Gd2MgSiO6 (space group P21/c, #14) was studied in PBE, where its formation energy equals -3.1 eV per atom.
Within r2SCAN, Ni4CdP3 (space group Imm2, #44) is found to have a formation energy of -0.4 eV per atom.
L12 FePd3 (space group Pm-3m) was studied in r2SCAN, where its max. atomic moment equals 3.57 Bohr magnetons, its saturation magnetisation μ_0M_s equals 0.90 T, its absolute spin polarisation at the Fermi level equals 48 % and its energy advantage of parallel spin alignment over the best alternative arrangement equals 87.3 meV per magnetic atom. In experiments on it, the ordered moment is 2.72 μB (Cu3Au type, for Fe, ordered state) and the saturation moment per atom is 1.1 μB (Cu3Au type, polycrystal, atomically ordered, extrapolated to 0 K, magnetisation).
Within r2SCAN, Li2Rh4ZnGa (space group P4/mmm) is found to have a mean atomic volume of 13 Å³ per atom.
Cs5Co2O7 (space group Fmmm) was studied in r2SCAN+U, where its formation energy equals -1.3 eV per atom.
Within GW (G0W0@HSE06), Y2Te2S (space group R-3m) (start: HSE06) is found to have a computed electronic band gap of 1.6 eV.
La4Cu2Fe2O11 (space group Pm, #6) was studied in r2SCAN+rVV10, where its max. atomic moment equals 3.68 Bohr magnetons, its saturation magnetisation μ_0M_s equals 0.00 T and its energy advantage of parallel spin alignment over the best alternative arrangement equals -49 meV per magnetic atom.
Within r2SCAN+U, ScVF6 (space group R-3) (remark: the magnetic order is undecided) is found to have a max. atomic moment of 1.54 Bohr magnetons, a saturation magnetisation μ_0M_s of 0.21 T and an energy advantage of parallel spin alignment over the best alternative arrangement of 0.0 meV per magnetic atom.